When Li2Pb3PuS6 in C2/m is calculated with r2SCAN, the electron effective mass at 16° from the normal to the bc plane is 7.5 m₀, the conduction-band effective mass at 16° from the c axis is 20 m₀ and the me* along b is 22 m₀.
When Cs2LiAlCl6 in #164 is calculated with r2SCAN+rVV10, the mn* parallel to the (001) plane is 0.57 m₀ and the me*[001] is 1.1 m₀.